Calculated properties

We ran r2SCAN+rVV10 on Sn-doped orthorhombic Pbcn HfO2 with 6.25% of cation sites doped (on a (001) polar-phase template at +2% epitaxial strain, in its own energetically favored orientation, one Hf30Sn2O64 quasirandom configuration) and found that its mean net Bader charge of Sn is 2.59 e, its mean net Bader charge of Hf is 2.75 e and its mean net Bader charge of O is -1.37 e.